HISS gives Mo3MnAl2C2 (P3m1) a calculated band gap of 0.00 eV.
DFT-HSE06 gives a (10-11)-oriented surface of Ta6Ni7 (R-3m) (slab thickness = 8.2 Å) a calculated band gap of 0.00 eV.
DFT-HSE06 predicts that a (11-20)-oriented surface of RbNiInCl6 (P312) (slab thickness = 6.3 Å) has a calculated band gap of 3.96 eV.
DFT-HSE06 predicts that a (001)-oriented surface of Hf4TaN4 (I4/m) (slab thickness = 4.5 Å) has a calculated band gap of 0.00 eV.
DFT-HSE06 gives SrLa2ZrO6 (R3) a calculated band gap of 5.74 eV.
DFT-HSE06 predicts that YNiAu (P21/c) has a calculated band gap of 0.00 eV.
DFT-HSE06 predicts that a (100)-oriented surface of Ta2WSi2 (P4/mbm) (slab thickness = 13.1 Å) has a calculated band gap of 0.00 eV.
DFT-HSE06 predicts that BaCuSbTe3 (P21/m) has a calculated band gap of 1.10 eV.